orthorhombic BaSrSi (space group Pnma)
functional: PBEsol
shear modulus (VRH average): 16.65 GPa
VRH Young's modulus: 42.05 GPa
isotropic Poisson ratio (VRH): 0.262
longitudinal sound velocity v_l (polycrystalline): 3.565 km s⁻¹
S-wave velocity of the polycrystalline material: 2.023 km s⁻¹
Debye temperature derived from elastic moduli: 205.9 K

monoclinic Co₂Pt₄CuAl (space group Cm)
functional: EAM (force field)
shear modulus (VRH average): 61.81 GPa
VRH Young's modulus: 169.2 GPa
isotropic Poisson ratio (VRH): 0.369
longitudinal sound velocity v_l (polycrystalline): 4.414 km s⁻¹
S-wave velocity of the polycrystalline material: 2.013 km s⁻¹
Debye temperature derived from elastic moduli: 284.0 K

orthorhombic ScNb₂B₄ (space group Immm)
functional: PET-OMAD-S (machine-learned potential)
shear modulus (VRH average): 181.4 GPa
VRH Young's modulus: 425.6 GPa
isotropic Poisson ratio (VRH): 0.173
longitudinal sound velocity v_l (polycrystalline): 8.627 km s⁻¹
S-wave velocity of the polycrystalline material: 5.424 km s⁻¹
Debye temperature derived from elastic moduli: 810.8 K

triclinic ZnCd₄S₄Se (space group P1)
functional: Stillinger-Weber (force field)
shear modulus (VRH average): 38.68 GPa
VRH Young's modulus: 96.53 GPa
largest normal-mode wavenumber at the simulation cell's Brillouin-zone center: 421.7 cm⁻¹
energy of mixing ΔE_mix (reference states: Cd₅S₄Se and Zn₅S₄Se, both in space group I4̄): 8.928 meV atom⁻¹
isotropic Poisson ratio (VRH): 0.248
longitudinal sound velocity v_l (polycrystalline): 4.841 km s⁻¹

tetragonal CaCo₂SiP (space group I4mm)
functional: MACE-MPA-0 (machine-learned potential)
shear modulus (VRH average): 63.66 GPa
VRH Young's modulus: 153.7 GPa
elastic stiffness c11: 209.2 GPa
elastic stiffness c12: 56.78 GPa
elastic stiffness c13: 55.24 GPa
elastic stiffness c33: 93.72 GPa

cubic Rb₂CdNiF₆ (space group Fm3̄m)
functional: MACE-MPA-0 (machine-learned potential)
remark: not the ground state
shear modulus (VRH average): 30.73 GPa
VRH Young's modulus: 77.69 GPa
elastic stiffness c11: 101.6 GPa
elastic stiffness c12: 31.46 GPa
elastic stiffness c44: 28.14 GPa
isotropic Poisson ratio (VRH): 0.264

rhombohedral La₄Zn₂In (space group R3̄m)
functional: SevenNet-0 (machine-learned potential)
shear modulus (VRH average): 9.09 GPa
VRH Young's modulus: 25.09 GPa
elastic stiffness c11: 49.60 GPa
elastic stiffness c12: 33.45 GPa
elastic stiffness c13: 24.43 GPa
elastic stiffness c33: 48.89 GPa

tetragonal MnFe₅Ni₄ (space group P4/mmm)
functional: MACE-MPA-0 (machine-learned potential)
shear modulus (VRH average): 68.08 GPa
VRH Young's modulus: 177.4 GPa
elastic stiffness c11: 263.9 GPa
elastic stiffness c12: 36.71 GPa
elastic stiffness c13: 128.2 GPa
elastic stiffness c33: 264.8 GPa

trigonal AlSiCN (space group P3m1)
functional: PBEsol
shear modulus (VRH average): 142.8 GPa
VRH Young's modulus: 349.0 GPa
elastic stiffness c11: 440.1 GPa
elastic stiffness c12: 121.4 GPa
elastic stiffness c13: 84.14 GPa
elastic stiffness c33: 429.1 GPa

PtPd3P (space group C2/m)
functional: PET-MAD-S 1.6 (machine-learned potential)
shear modulus (VRH average): 43.15 GPa
VRH Young's modulus: 118.9 GPa
isotropic Poisson ratio (VRH): 0.378
longitudinal sound velocity v_l (polycrystalline): 4.294 km s⁻¹
S-wave velocity of the polycrystalline material: 1.902 km s⁻¹
Debye temperature derived from elastic moduli: 258.1 K

monoclinic ordered Hf₀.₃₇₅Ti₀.₆₂₅Si (space group Pm)
functional: PET-OMat-S (machine-learned potential)
shear modulus (VRH average): 91.01 GPa
VRH Young's modulus: 226.4 GPa
isotropic Poisson ratio (VRH): 0.244

cubic Ti₃Mo (space group Fm3̄m)
functional: EAM (force field)
shear modulus (VRH average): 51.49 GPa
VRH Young's modulus: 136.8 GPa
largest normal-mode wavenumber at the simulation cell's Brillouin-zone center: 274.7 cm⁻¹
isotropic Poisson ratio (VRH): 0.328
longitudinal sound velocity v_l (polycrystalline): 5.901 km s⁻¹
S-wave velocity of the polycrystalline material: 2.982 km s⁻¹

hexagonal Sr₂Pd₆Cu₃Ag (space group P6̄m2)
functional: MACE-MPA-0 (machine-learned potential)
shear modulus (VRH average): 41.00 GPa
VRH Young's modulus: 106.3 GPa
largest normal-mode wavenumber at the simulation cell's Brillouin-zone center: 238.6 cm⁻¹
energy of mixing ΔE_mix (reference states: SrPd₃Cu₂ and SrPd₃Ag₂, both in space group P6/mmm): 10.27 meV atom⁻¹
isotropic Poisson ratio (VRH): 0.296
longitudinal sound velocity v_l (polycrystalline): 4.146 km s⁻¹

HfWC (space group P31m)
functional: PET-OMAD-S (machine-learned potential)
shear modulus (VRH average): 131.1 GPa
VRH Young's modulus: 333.2 GPa
elastic stiffness c11: 406.1 GPa
elastic stiffness c12: 144.3 GPa
elastic stiffness c13: 168.6 GPa
elastic stiffness c33: 412.7 GPa

monoclinic ordered Pt₂Al₁.₅In₁.₅ (space group Cm)
functional: PET-OMat-S (machine-learned potential)
shear modulus (VRH average): 48.24 GPa
VRH Young's modulus: 128.4 GPa
largest normal-mode wavenumber at the simulation cell's Brillouin-zone center: 305.1 cm⁻¹
energy of mixing ΔE_mix (reference states: Pt₂In₃ and Pt₂Al₃, both in space group P3̄m1): 42.16 meV atom⁻¹
isotropic Poisson ratio (VRH): 0.331
longitudinal sound velocity v_l (polycrystalline): 4.187 km s⁻¹

trigonal Fe₂Co₃Pd₃ (space group P3m1)
functional: EAM (force field)
shear modulus (VRH average): 52.75 GPa
VRH Young's modulus: 143.2 GPa
elastic stiffness c11: 248.9 GPa
elastic stiffness c12: 153.4 GPa
elastic stiffness c13: 109.2 GPa
elastic stiffness c33: 262.4 GPa

monoclinic Sc₂Zr₃C₄ (space group C2/m)
functional: PET-OMat-S (machine-learned potential)
shear modulus (VRH average): 107.6 GPa
VRH Young's modulus: 257.1 GPa
isotropic Poisson ratio (VRH): 0.195
longitudinal sound velocity v_l (polycrystalline): 7.380 km s⁻¹
S-wave velocity of the polycrystalline material: 4.543 km s⁻¹
Debye temperature derived from elastic moduli: 611.1 K

monoclinic Sr₂Bi₂O₂S₃ (space group C2/m)
functional: MACE-MPA-0 (machine-learned potential)
shear modulus (VRH average): 15.24 GPa
VRH Young's modulus: 40.04 GPa
isotropic Poisson ratio (VRH): 0.314
longitudinal sound velocity v_l (polycrystalline): 3.159 km s⁻¹
S-wave velocity of the polycrystalline material: 1.645 km s⁻¹
Debye temperature derived from elastic moduli: 190.9 K

RbLiCuAs (space group P21/m)
functional: PBEsol
shear modulus (VRH average): 11.66 GPa
VRH Young's modulus: 30.26 GPa
largest normal-mode wavenumber at the simulation cell's Brillouin-zone center: 354.0 cm⁻¹
isotropic Poisson ratio (VRH): 0.298
longitudinal sound velocity v_l (polycrystalline): 3.257 km s⁻¹
S-wave velocity of the polycrystalline material: 1.748 km s⁻¹

tetragonal VW₄Si₃ (space group I4/mcm)
functional: MACE-MPA-0 (machine-learned potential)
shear modulus (VRH average): 106.9 GPa
VRH Young's modulus: 285.9 GPa
elastic stiffness c11: 464.1 GPa
elastic stiffness c12: 234.3 GPa
elastic stiffness c13: 204.9 GPa
elastic stiffness c33: 430.1 GPa

rhombohedral Cs₂K₂CdP₂ (space group R3̄m)
functional: HSE06
shear modulus (VRH average): 6.40 GPa
VRH Young's modulus: 16.80 GPa
elastic stiffness c11: 24.90 GPa
elastic stiffness c12: 8.66 GPa
elastic stiffness c13: 9.02 GPa
elastic stiffness c33: 32.19 GPa

monoclinic Sr₂Zr₃O₈ (space group C2/m)
functional: LC-ωPBE
shear modulus (VRH average): 51.71 GPa
VRH Young's modulus: 135.4 GPa
isotropic Poisson ratio (VRH): 0.309
longitudinal sound velocity v_l (polycrystalline): 6.236 km s⁻¹
S-wave velocity of the polycrystalline material: 3.277 km s⁻¹
Debye temperature derived from elastic moduli: 439.5 K

triclinic BaNi₃Ga₂ (space group P1̄)
functional: SevenNet-l3i5 (machine-learned potential)
remark: doubtful
shear modulus (VRH average): 17.19 GPa
VRH Young's modulus: 45.83 GPa
isotropic Poisson ratio (VRH): 0.333
longitudinal sound velocity v_l (polycrystalline): 3.240 km s⁻¹
S-wave velocity of the polycrystalline material: 1.622 km s⁻¹
Debye temperature derived from elastic moduli: 202.4 K

tetragonal Sr₄PdAu₇Sn₂Ge₆ (space group I4̄2m)
functional: PET-OMAD-S (machine-learned potential)
shear modulus (VRH average): 24.49 GPa
VRH Young's modulus: 66.55 GPa
largest normal-mode wavenumber at the simulation cell's Brillouin-zone center: 211.7 cm⁻¹
energy of mixing ΔE_mix (reference states: Sr₂Pd₄SnGe₃ and Sr₂Au₄SnGe₃, both in space group P4̄m2): -0.506 meV atom⁻¹
isotropic Poisson ratio (VRH): 0.359
longitudinal sound velocity v_l (polycrystalline): 3.392 km s⁻¹